Computed values

Q: What does r²SCAN give for the (111) surface plane of L21 ScNi₂Al (ISPIN = 1)?
A: The surface energy per unit area is 1.86 J m⁻².

Task: estimate the GGA-PBE result for the (331) surface plane of CaScAg₂ (Fm3̄m).
Answer: surface energy per unit area 0.80 J m⁻²

Task: estimate the r2SCAN+rVV10 result for the (001) surface plane of TlF (P4/nmm).
Answer: surface energy per unit area 0.17 J m⁻²

Q: What does r²SCAN give for the (112̄0) surface plane of Ac₃Mg₃Ni₂Ag (P6̄2m) (ISPIN = 1)?
A: The surface energy per unit area is 0.81 J m⁻².

Task: estimate the r2SCAN+rVV10 result for the (01-11) surface of Th2N3H (P3m1).
Answer: surface energy per unit area 0.91 J m⁻²

Task: estimate the r2SCAN+D4 result for the (112̄0) surface plane of CuNF (R3̄m) (remark: perhaps lowered by a distortion).
Answer: surface energy per unit area 0.23 J m⁻²

Task: estimate the r2SCAN+rVV10 result for the (11-21) surface of ThAuAl (P-62m).
Answer: surface energy per unit area 1.41 J m⁻²

Q: What does r²SCAN give for the (011) surface of AcAlGe (Imma)?
A: The surface energy per unit area is 0.92 J m⁻².

Task: estimate the r2SCAN+rVV10 result for the (001) surface plane of Ta₇Mo₂Sn (P4/nmm).
Answer: surface energy per unit area 0.47 J m⁻²

Task: estimate the r²SCAN result for the (001) surface plane of BaRu₂GeAs (I4mm) (alt. termination).
Answer: surface energy per unit area 0.89 J m⁻²

Task: estimate the r2SCAN+rVV10 result for the (10-11) surface of ThGe2 (P6/mmm).
Answer: surface energy per unit area 0.91 J m⁻²

Task: estimate the GGA-PBE result for the (331) surface of MgAgAs (F-43m).
Answer: surface energy per unit area 0.52 J m⁻²

Q: What does r²SCAN give for the (101̄4) surface plane of ScBe₃AlC₃ (R3m) (remark: may be polar)?
A: The surface energy per unit area is 1.61 J m⁻².

Task: estimate the r²SCAN result for the (0001) surface of Ag11Sb (P-3m1).
Answer: surface energy per unit area 0.70 J m⁻²

Task: estimate the r2SCAN+rVV10 result for the (011̄2) surface plane of CdGaI₃ (R3̄).
Answer: surface energy per unit area 0.17 J m⁻²

Q: What does r2SCAN+rVV10 give for the (101̄2) surface plane of Ba₂ThN₂ (P3̄m1)?
A: The surface energy per unit area is 0.56 J m⁻².

Task: estimate the GGA-PBE result for the (221) surface plane of beta-PtAl.
Answer: surface energy per unit area 1.17 J m⁻²

Task: estimate the r²SCAN result for the (112̄0) surface plane of Hf₂PdPt₅ (P6̄2m).
Answer: surface energy per unit area 1.95 J m⁻²

Q: What does r2SCAN+rVV10 give for the (001) surface plane of ZrVSe (I4/mmm)?
A: The surface energy per unit area is 1.24 J m⁻².

Q: What does r2SCAN+rVV10 give for the (001) surface plane of TaReO₆ (C2/m)?
A: The surface energy per unit area is 0.89 J m⁻².

Q: What does GGA-PBE give for the (110) surface of Ba2IrAu (Fm-3m)?
A: The surface energy per unit area is 0.44 J m⁻².

Task: estimate the r²SCAN result for the (100) surface of Ba2Pd2Pb (C2/c).
Answer: surface energy per unit area 0.52 J m⁻²

Task: estimate the r2SCAN+rVV10 result for the (0001) surface of TiSi2N4 (P63/mmc).
Answer: surface energy per unit area 0.22 J m⁻²

Q: What does r²SCAN give for the (0001) surface plane of YSF (R3̄m) (alt. termination) (remark: may be polar)?
A: The surface energy per unit area is 1.48 J m⁻².